| Crystal | Symmetry | Case | Theory | Remark | Result |
|---|---|---|---|---|---|
| zinc-blende GeSi | F-43m | Ca_{Ge} center | DD-RSH-CAM | not converged with the cell's size; a charge may not be stable; unreliable, as a larger cell changes the relaxation energy greatly | average phonon energy for hole capture in charge state -2 23 meV |
| wurtzite CdSe | - | W_{Cd} center | r2SCAN+rVV10 with HSE06 band edges | unreliable, as a larger cell changes the relaxation energy greatly | average phonon energy for hole capture in charge state +1 22 meV |